Formula, Case, Functional, Remark, ΔH of reaction at 298 K [kJ mol⁻¹], "ΔG_rxn (100 °C, 1 bar) [kJ mol⁻¹]", "ΔG_rxn (200 °C, 1 bar) [kJ mol⁻¹]", "ΔG_rxn (300 °C, 1 bar) [kJ mol⁻¹]", "ΔG_rxn (400 °C, 1 bar) [kJ mol⁻¹]"
the gas-phase reaction HfCp2Cl2 + Si(OH)(CH3)(OSiH3)2 → Hf(OSi(CH3)(OSiH3)2)CpCl2 + CpH, second reactant: a molecular model of a silanol beside a methyl; surface modeled: a low-k organosilicate, ωB97M-V//ωB97X-D3(BJ), not checked against measurements, -25.4, -20.6, -18.4, -15.9, -13.2